Calculated properties

2H-AlN, B–Mg complex (B_Al–Mg_Al), most stable geometry for each charge state by DD-r2SCAN (remark: not checked against measurements) → trap level Et − Ev (+1/0) 0.72 eV, ∂(ε(+1/0) − E_VBM)/∂P -8 meV/GPa, pressure coefficient of the depth of the (+1/0) charge transition level below the conduction band edge 51 meV/GPa